First-principles data

molybdenum (110)/α-cristobalite-type silica (111) interface / r2SCAN+rVV10 with HSE06 band edges / electron barrier: 3.91 eV [measured: Mo on SiO2 (amorphous): Schottky barrier for electrons 3.4 eV (film, 300 K, photoelectric threshold, metal into oxide, internal photoemission)]
Ca2NiIrN2 (P42/mnm) / r2SCAN meta-GGA / daylight through a 10 nm film: 47 %